First-principles data

With r2SCAN+rVV10, we obtain for zinc-blende mercury(II) selenide in F-43m a highest mode slope of 5.7 cm-1/GPa, a highest mode Gruneisen parameter of 2.50, a least Gruneisen parameter of modes from 50 cm-1 of 2.5 and a bulk modulus of 54 GPa. In the lab, HgSe (F-43m) shows a bulk modulus of 51.7 GPa (zincblende).
Calculations on InLaPd in P-62m with r²SCAN yield a highest mode slope of 4.2 cm-1/GPa, a highest mode Gruneisen parameter of 2.10, a least Gruneisen parameter of modes from 50 cm-1 of 1.3 and a bulk modulus of 80 GPa.
With r2SCAN+rVV10, we obtain for Sb2Se2Te in R3m a highest mode slope of 2.4 cm-1/GPa, a highest mode Gruneisen parameter of 0.39, a least Gruneisen parameter of modes from 50 cm-1 of 0.17 and a bulk modulus of 31 GPa.
With r²SCAN, we obtain for zavaritskite (BiOF) in P4/nmm a highest mode slope of 3.7 cm-1/GPa, a highest mode Gruneisen parameter of 0.69, a least Gruneisen parameter of modes from 50 cm-1 of 0.69 and a bulk modulus of 101 GPa.